DFT results

Task: estimate the r2SCAN on r2SCAN+rVV10 geometries result for a surface O atom (bonded to 3 Hf, and to Hf of the adsorbate; 0.2 Å below the adsorbate-free surface's top heavy atom) beside the adsorbed product of the step HfCl4 → HfCl3* + Cl* on bare m-HfO$_{2}$(-111) surface (adsorbed at an areal density of 0.76/nm²) (remark: the product may have lower forms).
Answer: Bader effective charge of oxygen in the ground state -1.34 e and Bader charge of O with the core hole (hole charge included) -0.82 e

Q: What does r2SCAN on r2SCAN+rVV10 geometries give for an O atom (in C9H17N2O3Zr; bonded to 2 O) of the adsorbed product of the step O-Zr(C5H5)(NMe2)2* + O3 → O-Zr(NMe2)2(C5H5O3)* (earlier: ZrCp(NMe2)3 binds at O-H and loses NMe2 as HNMe2) on ZrO$_{2}$(-111) (monoclinic, hydroxylated, bridging OH at 4.5 nm⁻²) (adsorbed at an areal density of 0.75/nm²) (remark: the product may have lower forms)?
A: The Bader effective charge of oxygen in the ground state is -0.05 e.

Q: What does r2SCAN on r2SCAN+rVV10 geometries give for an O atom (in C5H7O2; bonded to C, and to Ru of the surface; O-C 1.25 Å, O-surface Ru 2.13 Å) of the adsorbed product of the step Cu(acac)2 → Cu(acac)* + acac* on bare Ru(0001) (coverage 0.99 per nm²) (remark: the product may have lower forms)?
A: The Bader effective charge of oxygen in the ground state is -1.16 e, the Bader charge of O with the core hole (hole charge included) is -0.76 e and the increase in the adsorbate's Bader electron population with the core hole (an overestimate of the charge transfer) is 0.81.

Task: estimate the r2SCAN on r2SCAN+rVV10 geometries result for an O atom (in ClMoO2; bonded to Mo; accepting an H bond from O; one of 2 alike) of the adsorbed product of the step O-H* + MoO2Cl2 → O-MoO2Cl* + HCl on Si(111) surface with each topmost Si atom capped by one OH (adsorbed at an areal density of 0.87/nm²) (remark: an idealized termination; the product may have lower forms; less sure, as electrons probably drifted into a level that the hole pulls down).
Answer: Bader charge of O with the core hole (hole charge included) -0.57 e and increase in the adsorbate's Bader electron population with the core hole (an overestimate of the charge transfer) 0.54

Q: What does r²SCAN give for the Al$_{Zn}$–V$_{Zn}$ center in monoclinic InGaZnO$_{4}$ (indium gallium zinc oxide) (P2/m, No. 10) (Ga and Zn ordered in rows, charge -1, atom: O with 3 In at 2.09 to 2.10 Å, 2.0 Å from the defect)?
A: The ground-state partial charge on oxygen from Bader analysis is -1.22 e and the Bader charge difference Δq of O (defective minus pristine crystal) is 0.06 e.

Task: estimate the r²SCAN result for the H$_{i}$ defect in wurtzite ZnO (charge +1, atom: O with 1 H at 0.97 Å and 3 Zn at 2.05 Å, 1.0 Å from the defect).
Answer: ground-state partial charge on oxygen from Bader analysis -1.27 e and Bader charge difference Δq of O (defective minus pristine crystal) 0.00 e

Q: What does r²SCAN give for the B$_{Si}$–Hf$_{Si}$ center in α-quartz SiO$_{2}$ (q = -1)?
A: The O Bader charge (one atom, 0.7 Å from the defect center) is -1.38 e, the O Bader charge (one atom, 2.0 Å from the defect center) is -1.60 e, the O Bader charge (one atom, 2.5 Å from the defect center) is -1.60 e, the O Bader charge (one atom, 2.6 Å from the defect center) is -1.45 e, the O Bader charge (one atom, 2.7 Å from the defect center) is -1.60 e and the O Bader charge (one atom, 2.9 Å from the defect center) is -1.45 e.

Task: estimate the r²SCAN result for the Pb$_{Al}$ defect in alpha-Al$_{2}$O$_{3}$ (R-3c, No. 167) (q = -1).
Answer: mean Bader charge on 3 O atoms at 2.2 Å from the defect centre -1.60 e, mean Bader charge on 3 O atoms at 2.5 Å from the defect centre -1.62 e, mean Bader charge on 4 Al atoms at 3.0 Å from the defect centre 2.51 e, mean Bader charge on 3 O atoms at 3.0 Å from the defect centre -1.68 e, mean Bader charge on 2 Al atoms at 3.1 Å from the defect centre 2.51 e and mean Bader charge on 2 O atoms at 4.3 Å from the defect centre -1.66 e

Q: What does r2SCAN on r2SCAN+rVV10 geometries give for an O atom (bonded to C, and to Ir of the surface) of intact adsorbed HCOOH on bare Ir(111) (coverage 0.98 per nm²)?
A: The Bader effective charge of oxygen in the ground state is -1.15 e, the Bader charge of O with the core hole (hole charge included) is -0.72 e and the increase in the adsorbate's Bader electron population with the core hole (an overestimate of the charge transfer) is 0.59.

Q: What does r²SCAN give for the Ga$_{i}$ defect in β-Ga$_{2}$O$_{3}$ (q = +1)?
A: The mean Bader charge on 2 O atoms at 3.2 Å from the defect centre is -1.30 e, the O Bader charge (one atom, 3.4 Å from the defect center) is -1.31 e, the mean Bader charge on 2 Ga atoms at 3.4 Å from the defect centre is 2.00 e, the Ga Bader charge (one atom, 3.5 Å from the defect center) is 2.00 e, the mean Bader charge on 2 Ga atoms at 3.7 Å from the defect centre is 2.00 e and the O Bader charge (one atom, 4.7 Å from the defect center) is -1.31 e.

Q: What does r2SCAN on r2SCAN+rVV10 geometries give for a surface O atom (bonded to 3 Ti, and to Al of the adsorbate; level with the adsorbate-free surface's top heavy atom) beside reacted AlMe2(OiPr) (turned into C5H14AlO (with H from the slab, on O)) on O-terminated TiN(111) (1 ML of O on the sites of the next N layer, with H on one third of the O atoms) (adsorbed at an areal density of 1.08/nm²) (remark: an idealized termination; other products may be lower)?
A: The Bader effective charge of oxygen in the ground state is -1.46 e and the Bader charge of O with the core hole (hole charge included) is -0.91 e.

Q: What does r²SCAN give for the H$_{i}$ defect in rock-salt MgO (charge +1, atom: O with 1 H at 0.98 Å and 6 Mg at 2.17 to 2.29 Å, 1.0 Å from the defect)?
A: The ground-state partial charge on oxygen from Bader analysis is -1.50 e and the Bader charge difference Δq of O (defective minus pristine crystal) is 0.17 e.

Task: estimate the r2SCAN on r2SCAN+rVV10 geometries result for an O atom (bonded to Mo, and to Al of the surface) of intact adsorbed MoO2Cl2 on bare AlN(10-10) (coverage 1.08 per nm²) (remark: partly dissociated, with a bond stretched by over 18%; at best metastable, as a reacted form is lower).
Answer: Bader effective charge of oxygen in the ground state -1.13 e

Q: What does r2SCAN on r2SCAN+rVV10 geometries give for a surface O atom (bonded to 3 Mo, and to Ga of the adsorbate; 0.2 Å above the adsorbate-free surface's top heavy atom; one of 2 alike) beside reacted GaMe3 (split into C2H6Ga (on O) and CH3 (on Mo)) on Mo(110) with one threefold-site O atom per two top-layer Mo atoms (2×1 periodicity) (adsorbed at an areal density of 0.89/nm²) (remark: other products may be lower)?
A: The Bader effective charge of oxygen in the ground state is -1.21 e, the Bader charge of O with the core hole (hole charge included) is -0.81 e and the spread of initial-state O 1s binding-energy shifts over like sites (maximum minus minimum) is 0.12 eV.

Task: estimate the r²SCAN result for an O atom (bonded to 2 Si at 1.61 to 1.62 Å with an angle of 146°; 2.5 Å from the defect's centre; 3.5 Å into the amorphous SiO2 from the electrode's outer plane) at F on O's site (2.4 Å into the amorphous SiO2 from the electrode's outer plane) in a stack of Ru(0001)–amorphous SiO$_{2}$–Ru(0001) junction with O added at an areal density of 1.1 nm⁻² (remark: one small model of the interface).
Answer: Bader atomic charge Q$_{B}$(O) in the electronic ground state -1.68 e and number of screening electrons drawn onto the core-hole atom in states within roughly 1 eV of the Fermi energy 0.00

Q: What does r²SCAN give for the V$_{O}$–V$_{Ti}$ center in anatase TiO$_{2}$ (q = -2) (remark: HSE06 may give another structure)?
A: The O Bader charge (one atom, 2.0 Å from the defect center) is -1.06 e, the mean Bader charge on 2 O atoms at 2.2 Å from the defect centre is -1.02 e, the Ti Bader charge (one atom, 2.6 Å from the defect center) is 2.26 e, the O Bader charge (one atom, 2.7 Å from the defect center) is -1.05 e, the O Bader charge (one atom, 2.9 Å from the defect center) is -1.00 e and the O Bader charge (one atom, 3.1 Å from the defect center) is -1.20 e.